Computed values

When the reaction HCl* → Cl* + H* on Ru/Si-terminated CsCl-type RuSi(110) precovered with 6.2 P per nm² (0.97 nm² cell) is calculated with optB88-vdW//rev-vdW-DF2 (remark: the same calculation in rev-vdW-DF2 missed its lab check on clean surfaces' barriers), the activation barrier from the adsorbed reactant is 0.25 eV and the energy of the transition state relative to the gas-phase reactant is -0.06 eV. When a Mo atom (bonded to 5 Cl, and to O of the surface) of intact adsorbed MoCl5 on Al2O3 (amorphous, 7.2 surface OH per nm²) (θ = 0.90 nm⁻²) is calculated with PBEsol ΔSCF on r2SCAN+rVV10 geometries (remark: its lab check passed, but had no case like this; one small patch, and a learned potential made the glass; the surface is metastable, as it has a lower form; its calibration, in a metal, may not carry over; less sure, as electrons probably drifted into a level that the hole pulls down; about the mean of a spin-split line; less sure for a transition metal in a compound), the core-level Mo 3d5/2 binding energy (from the vacuum level of the adsorbate-free surface, calibrated to one measured line) is 236.56 eV. When a Ga atom (bonded to 6 O at 1.87 to 2.22 Å) in amorphous-phase Ga2O3 (quenched, defect-free, sample ID 8) is calculated with r2SCAN with semicore states (remark: such values missed their lab check; a learned potential made the glass), the quadrupole coupling C_Q of ⁷¹Ga is 9.9 MHz. We ran r2SCAN+rVV10 on the reaction HF(g) → HF(surface, split or whole) on GaN(10-10):OH,H (one OH per top Ga, one H per top N) + 1.0 HF nm⁻² (0.99 nm² surface cell) (remark: not checked against measurements; a rebuilt layer, which a real surface needn't reach) and found that its mean reaction energy (from zero up to this coverage) is -1.21 eV. We ran r2SCAN on an O atom (bonded to 1 In and 3 Zn; 3.66 Å from the defect) at interstitial H (charge +1; as a hydroxyl; nearest metals Zn at 2.4 Å, Zn at 2.4 Å, Zn at 2.5 Å, Zn at 2.6 Å and In at 2.6 Å) in amorphous In-Zn mixed oxide with a molar In-to-Zn ratio of 1:2 (remark: such values missed their lab check; a learned potential made the glass; the sign means little, as η is near 1) and found that its quadrupole coupling C_Q of ¹⁷O is -1.14 MHz and its field-gradient asymmetry η is 0.90. We ran HSE06 ΔSCF on r2SCAN+rVV10 geometries on a C atom (in C2H6Ga; bonded to 3 H and Ga; C-Ga 1.97 Å) of the adsorbed product of the step O-H* + GaMe3 → O-GaMe2* + CH4 on hydroxylated bixbyite In2O3(111), with 3.4 bridging OH per nm² (coverage 0.56 per nm²) (remark: not checked against measurements; the product may have lower forms) and found that its core-level C 1s binding-energy shift (relative to C bonded to 3 H and Ga in gaseous GaMe3) is -1.33 eV. When the removal of one surface atom as H2O(g) on α-cristobalite SiO2(101) in reconstructed form, with surface NH2, after adsorption of 4.9 HCl per nm² (1.63 nm² surface cell) is calculated with rev-vdW-DF2//r2SCAN+rVV10 (remark: not checked against measurements; an upper bound; the surface is metastable, as it has a lower form), the removal energy (at the easiest site found, with any ligands taken from the surface) is 5.57 eV. When a pair made of gallium on the zinc site and interstitial oxygen in InGaZnO4 (IGZO) in #10 (cation-ordered cell, M = 1 μB at charge 0, M = 0 μB at charge -1) is calculated with DD-r2SCAN + one-dimensional multiphonon theory with HSE06 coupling (remark: one charge is never the lowest (negative U); other routes probably dominate; such values missed their lab check badly, and real capture can be far faster), the direct multiphonon capture cross-section at 300 K (hole capture at charge -1) is 1.2e-18 cm². When a pair made of aluminum on the titanium site and magnesium on the titanium site in rutile titanium dioxide (charge 0, spin 1/2, about C1 symmetry, nucleus: Ti with 6 O at 1.79 to 2.23 Å, 2.23 Å from the atom with the most spin) is calculated with DD-PBE0 on HSE06 geometries (remark: a lower, rearranged state exists), the isotropic ⁴⁷Ti hyperfine coupling a is 0.78 MHz, the axial ⁴⁷Ti hyperfine coupling b (A∥ = a + 2b) is -0.13 MHz, the quadrupole coupling eQVzz/h of ⁴⁷Ti is -45.5 MHz and the net spin on the atom (in its Voronoi cell) is -0.004 electrons. We ran PBEsol (partly with r2SCAN force constants) + T-matrix and Boltzmann transport on indium on the carbon site in beta-silicon carbide (1 × 10^20 defects per cm^3, each with charge +1 and 2 unpaired electrons, no phonon scattering by free carriers) (remark: the same calculation in r2SCAN missed its lab check on dopants that give free carriers; the defect's scattering is probably a little low; leaves out scattering by the defect's spin or reorientation; rough, as its electronic state depends on the k-points) and found that its mean phonon-defect scattering rate from the force-constant change alone (2 THz) is 1.1 ns⁻¹, its mean phonon-defect scattering rate from the force-constant change alone (3 THz) is 8.4 ns⁻¹, its mean phonon-defect scattering rate from the force-constant change alone (4 THz) is 64 ns⁻¹, its mean phonon-defect scattering rate from the force-constant change alone (6 THz) is 320 ns⁻¹, its mean phonon-defect scattering rate from the force-constant change alone (8 THz) is 200 ns⁻¹ and its mean phonon-defect scattering rate from the force-constant change alone (12 THz) is 160 ns⁻¹. When an In atom (with a share of the trapped electrons; neighbours O at 2.11, 2.23, 2.27 and 2.30 Å; nearest metal In at 2.82 Å; 4.13 Å from the defect) at interstitial H (charge -1; as a hydroxyl; nearest metals Ga at 2.5 Å, Ga at 2.6 Å, In at 2.7 Å, In at 3.2 Å and Ga at 3.2 Å) in amorphous In-Ga mixed oxide with a molar In-to-Ga ratio of 1:2 is calculated with HSE06 ΔSCF on r2SCAN geometries (remark: not checked against measurements; a learned potential made the glass; metals trap two of the electrons, and in HSE06 such forms are almost never as stable as charge +1; without the cell's charged background, about 0.2 eV higher per unit of positive charge), the core-level In 3d binding-energy shift (relative to its element's mean in the defect-free film) is -0.43 eV. We ran HSE06-D3(BJ)//r2SCAN+rVV10 with a ωB97M-V cluster correction on the etch step (*Si)2(*SiBr)SiBr + MeOH(g) → (*Si)2(*SiBr)Si(OCH3) + HBr(g) (MeOH replacing Br) on Br-terminated Si(100)-(2×1) (one Br per dimer atom) (1.18 nm² surface cell) (remark: r2SCAN+rVV10 missed its lab check on barriers) and found that its activation barrier (from the adsorbed state) is 0.91 eV, its transition-state energy (relative to the separated reactants) is 0.70 eV, its reverse barrier (from the adsorbed products) is 0.78 eV and its overall barrier (largest rise from any state to a later one, desorption included) is 0.91 eV.